DFT results

r²SCAN+rVV10 gives NbRhGe (F-43m) (temperature: 300, grain: 20) a lattice thermal conductivity along c at 300 K by the Boltzmann equation in r2SCAN of 36.41 W/(m K).
r²SCAN+U gives KCuO2 (Pmmm) a shear modulus of 31.4 GPa and a Young's modulus of 80.7 GPa.
an index that was given by hand gives Zr5Si3O (P6_3/mcm) (gap: HSE06) (remark: with an index that was given by hand) a mask's difference in best focus between two pitches of 11.8 nm, a thickness for an optical density of 3 at 193 nm of 46 nm, a contrast of the mask's dense lines of 91.9 %, a film's refractive index n at 193 nm of 1.19 and a film's extinction coefficient k at 193 nm of 2.38.
r²SCAN+rVV10 predicts that the (001) face of Sc3Ir (Cmcm) has a work function of 3.0 eV.
r²SCAN predicts that Zr4Ru7As6 (Im-3m) has an energy of formation of -0.8 eV per atom.
r²SCAN gives the (321) face of Rh3Ga7 (Im-3m) a surface energy of 1.1 J/m².
r²SCAN+rVV10 gives A15 Nb3Bi a density of 10.63 g/cm³, an energy above competing phases of -27 meV/atom, a cohesive energy of 5.75 eV/atom and a states at Fermi level of 0.31 per eV per atom.
r²SCAN+rVV10 predicts that Ta10Sb5As2I (Pm) has a net moment of 0.0 μB per atom.